{"formula": "amorphous HfO2 surface at a coverage of 6.7 OH per nm²", "case": "surface Hf atom (bonded to 6 O; 1.7 Å below the adsorbate-free surface's top heavy atom; one of 3 alike) beside reacted SiH2 (turned into H3OSi (with OH from the slab, on O)), surface coverage 0.84 nm⁻²", "xc": "HSE06 ΔSCF on r2SCAN+rVV10 geometries", "remark": "its lab check passed, but had no case like this; one small patch, and a learned potential made the glass; its calibration, in a metal, may not carry over; other products may be lower; less sure, as electrons probably drifted into a level that the hole pulls down; less sure for a transition metal in a compound", "E_B(Hf 4f7/2) (adsorbate-free surface E_vac = 0, calibrated to one experimental line) [eV]": 19.82}